Compound; System; Theory; Remark; Areal density of N-N bonds [per nm²]; Shortest length of N-N bonds [Å]; Mean length of N-N bonds [Å]
wurtzite Al0.67Sc0.33N(0001) capacitor with Ru(0001) electrodes under short-circuit boundary conditions; 8 cation planes thick, ordered alloy with zigzag chains of the rarer cation, hcp Ru strained to fit the film, abrupt single-domain model, with 2/3 N added for each outermost cation at its top interface, polarized away from the top interface, at the interface that the polarization points away from; r²SCAN+rVV10; not checked against measurements; 3.6; 1.36; 1.36